First-principles data

According to r2SCAN+D4, Mg3ZnSe4 (Amm2) (-2% biaxial strain in the (010) plane) has an ε$_{∞}$ (isotropic average) of 4.503 and a zero-frequency electronic refractive index (directional average) of 2.122.

At the DFT-PBEsol level, Fr2NaGaCl5F (I4mm) shows an ε$_{∞}$ (isotropic average) of 3.074, a zero-frequency electronic refractive index (directional average) of 1.753 and an extraordinary minus ordinary refractive index of -0.025.

According to r2SCAN+D3(BJ), RbKCa$_{2}$Sb$_{2}$ (rubidium potassium calcium antimonide) (P4mm, #99) has an ε$_{∞}$ (isotropic average) of 5.431 and a zero-frequency electronic refractive index (directional average) of 2.330.

At the DFT-r2SCAN level, Na$_{2}$MgZrSe$_{4}$ (sodium magnesium zirconium selenide) (P2/m, #10) (-0.5% isotropic strain within the (010) plane) (remark: doubtful) shows an ε$_{∞}$ (isotropic average) of 6.569 and a zero-frequency electronic refractive index (directional average) of 2.563.

According to DFT-PBEsol, CsKCd2Cl4Br2 (I4/mmm) (remark: doubtful) has an ε$_{∞}$ (isotropic average) of 3.689, a zero-frequency electronic refractive index (directional average) of 1.921 and an extraordinary minus ordinary refractive index of 0.066.

At the DFT-PBEsol level, Na$_{2}$Li$_{2}$CaP$_{2}$ (sodium lithium calcium phosphide) (R$\bar{3}$m, #166) (in the unit cell of Na$_{2}$Li$_{2}$SrP$_{2}$) (remark: doubtful) shows an ε$_{∞}$ (isotropic average) of 8.053 and a zero-frequency electronic refractive index (directional average) of 2.838.

At the DFT-PBEsol level, Cd$_{4}$Pb$_{2}$SSe$_{5}$ (P3m1, #156) (remark: doubtful) shows an ε$_{∞}$ (isotropic average) of 8.013 and a zero-frequency electronic refractive index (directional average) of 2.831.

According to DFT-r2SCAN, Rb$_{2}$SeCl$_{4}$Br$_{2}$ (I4/mmm, #139) has an ε$_{∞}$ (isotropic average) of 3.590, a zero-frequency electronic refractive index (directional average) of 1.895 and an extraordinary minus ordinary refractive index of 0.128.